- CuPdMgSc in F4̄3m: r2SCAN mean atoms-in-molecules (AIM) charge on Sc 1.57 e, mean atoms-in-molecules (AIM) charge on Mg 1.55 e, mean atoms-in-molecules (AIM) charge on Pd -1.92 e, mean atoms-in-molecules (AIM) charge on Cu -1.20 e
- Cu₂Tl₂S₃ in Pnma: r2SCAN mean atoms-in-molecules (AIM) charge on Tl 0.74 e, mean atoms-in-molecules (AIM) charge on Cu 0.52 e, mean atoms-in-molecules (AIM) charge on S -0.84 e
- Cd₃K₂Cl₈ in C2/m: r2SCAN+rVV10 mean atoms-in-molecules (AIM) charge on K 0.87 e, mean atoms-in-molecules (AIM) charge on Cd 1.23 e, mean atoms-in-molecules (AIM) charge on Cl -0.68 e
- CsGdMnS3 in Cmcm: r2SCAN+rVV10 mean atoms-in-molecules (AIM) charge on Cs 0.82 e, mean atoms-in-molecules (AIM) charge on Gd 1.91 e, mean atoms-in-molecules (AIM) charge on Mn 1.13 e, mean atoms-in-molecules (AIM) charge on S -1.29 e
- C₁₂H₁₂N₆O₈ in P2₁/c: r2SCAN+rVV10 mean atoms-in-molecules (AIM) charge on C 1.00 e, mean atoms-in-molecules (AIM) charge on H 0.28 e, mean atoms-in-molecules (AIM) charge on O -1.08 e, mean atoms-in-molecules (AIM) charge on N -1.13 e
- TlNaB₂Cl₈ in R3̄: r2SCAN+rVV10 mean atoms-in-molecules (AIM) charge on Na 0.89 e, mean atoms-in-molecules (AIM) charge on Tl 0.81 e, mean atoms-in-molecules (AIM) charge on B 2.05 e, mean atoms-in-molecules (AIM) charge on Cl -0.72 e
- Mn₂₁W₂C₆ in Fm3̄m: r2SCAN mean atoms-in-molecules (AIM) charge on W 0.15 e, mean atoms-in-molecules (AIM) charge on Mn 0.41 e, mean atoms-in-molecules (AIM) charge on C -1.49 e
- Zn₃Ir₂Sr₂ in C2/m: r2SCAN mean atoms-in-molecules (AIM) charge on Sr 1.32 e, mean atoms-in-molecules (AIM) charge on Ir -1.40 e, mean atoms-in-molecules (AIM) charge on Zn 0.06 e
- RhCd₂F₈ in C2/m: r2SCAN mean atoms-in-molecules (AIM) charge on Cd 1.56 e, mean atoms-in-molecules (AIM) charge on Rh 2.05 e, mean atoms-in-molecules (AIM) charge on F -0.65 e
- K2SrCr2O8 in R-3m: r2SCAN mean atoms-in-molecules (AIM) charge on K 0.88 e, mean atoms-in-molecules (AIM) charge on Sr 1.71 e, mean atoms-in-molecules (AIM) charge on Cr 2.18 e, mean atoms-in-molecules (AIM) charge on O -0.98 e
- C₁₄H₁₂N₂O₁₀Pd in P1̄: r2SCAN+rVV10 mean atoms-in-molecules (AIM) charge on N -1.27 e, mean atoms-in-molecules (AIM) charge on H 0.39 e, mean atoms-in-molecules (AIM) charge on Pd 0.93 e, mean atoms-in-molecules (AIM) charge on C 0.65 e, mean atoms-in-molecules (AIM) charge on O -1.22 e
- MnSeO₄ in Pnma: r2SCAN+U mean atoms-in-molecules (AIM) charge on Mn 1.63 e, mean atoms-in-molecules (AIM) charge on Se 3.00 e, mean atoms-in-molecules (AIM) charge on O -1.16 e
- C₁₄H₁₀F₂O₄S₂ in P1̄: r2SCAN+rVV10 mean atoms-in-molecules (AIM) charge on C 0.32 e, mean atoms-in-molecules (AIM) charge on H 0.07 e, mean atoms-in-molecules (AIM) charge on O -1.10 e, mean atoms-in-molecules (AIM) charge on S 0.32 e, mean atoms-in-molecules (AIM) charge on F -0.69 e
- Al₆NiSi₂ in P6̄2m: r2SCAN mean atoms-in-molecules (AIM) charge on Ni -4.16 e, mean atoms-in-molecules (AIM) charge on Al 1.56 e, mean atoms-in-molecules (AIM) charge on Si -2.59 e
- Zn₂Ag₂Ca in I4/mmm: r2SCAN mean atoms-in-molecules (AIM) charge on Ca 1.43 e, mean atoms-in-molecules (AIM) charge on Ag -0.48 e, mean atoms-in-molecules (AIM) charge on Zn -0.23 e
- PbFeZrP₃O₁₂ in R3c: r2SCAN+U mean atoms-in-molecules (AIM) charge on Pb 1.53 e, mean atoms-in-molecules (AIM) charge on Fe 2.08 e, mean atoms-in-molecules (AIM) charge on Zr 2.82 e, mean atoms-in-molecules (AIM) charge on P 3.90 e, mean atoms-in-molecules (AIM) charge on O -1.51 e